According to DFT-LDA, GaAlP2 (space group P-4m2, No. 115) has a conduction-band effective mass of 0.33 m0.